MS-B86bl run on monoclinic Al2 N7 Sc2 Y3 (C2/m, no. 12), O_N (next to 3 Al and 3 Y), on 1 of 21 sublattice sites (remark: doubtful: it includes the strain energy of another functional's geometry) finished: substitution energy = -2.93 eV
r2SCAN+D3(BJ)-ATM run on orthorhombic tantalum pentoxide (Cmmm, no. 65), Se_O (site 3 of 3), on 1 of 30 sublattice sites finished: substitution energy = 4.75 eV
rVV10 run on alpha-antimony telluride, Y_Sb, on 1 of 14 sublattice sites finished: substitution energy = -2.98 eV
PET-MAD-S 1.6 (machine-learned potential) run on rhombohedral Ga5 In1 Sb6 (R3, no. 146), As_Sb (site 4 of 4), on 1 of 24 sublattice sites finished: substitution energy = -0.12 eV
hybrid DFT (HSE06) run on infinite-layer CaCuO2, Ge_Cu, on 1 of 8 sublattice sites (remark: doubtful) finished: substitution energy = -1.55 eV
PET-OMAD-S (machine-learned potential) run on rhombohedral As1 Cu1 Ge1 S1 (R3m, no. 160), Ga_Ge, on 1 of 13 sublattice sites finished: substitution energy = -0.67 eV
hybrid DFT (HSE06) run on EuBrI (Pnma), S substituting for Br, 1 in 8 (remark: doubtful: it includes the strain energy of another functional's geometry) finished: substitution energy = 2.16 eV
PET-OMAD-S (machine-learned potential) run on triclinic Ni1 Zn3 Zr1 (P-1, no. 2), Al_Zn (6-fold site), on 1 of 18 sublattice sites finished: substitution energy = -0.38 eV
PET-OMat-S (machine-learned potential) run on orthorhombic In2 S4 Sc1 (Imma, no. 74), Sn_In (4-fold site), on 1 of 8 sublattice sites finished: substitution energy = 0.30 eV
hybrid DFT (HSE06) run on rhombohedral Cr1 H6 Na3 (R-3, no. 148), Zn_Cr, on 1 of 7 sublattice sites (remark: doubtful: it includes the strain energy of another functional's geometry) finished: substitution energy = 3.34 eV
SevenNet-0 (machine-learned potential) run on cubic ordered Ta0.25Nb0.75C (Pm-3m, no. 221), W_Ta, on 1 of 4 sublattice sites finished: substitution energy = 1.88 eV
DFT-PBEsol run on HfRhAl (Pnma), Sn substituting for Al, 1 in 8 finished: substitution energy = 0.66 eV
PET-MAD-S 1.6 (machine-learned potential) run on tetragonal Ga5 In2 Sb7 (I-4m2, no. 119), Cd_Ga (site 1 of 3), on 1 of 10 sublattice sites finished: substitution energy = 0.45 eV
OFR2 run on hexagonal Sb3 Sc10 Te3 (P-62m, no. 189), Cl_Te, on 1 of 6 sublattice sites finished: substitution energy = 0.98 eV
DFT-PBEsol run on Pt5Al3 (Pbam), Ni substituting for Pt (next to 5 Al and 7 Pt), 1 in 20 finished: substitution energy = 0.41 eV
hybrid DFT (HSE06) run on monoclinic Co8 Nb1 Ti3 (Cm, no. 8), Ag_Ti (next to 12 Co and 4 Ti), on 1 of 9 sublattice sites (remark: doubtful: it includes the strain energy of another functional's geometry) finished: substitution energy = 1.82 eV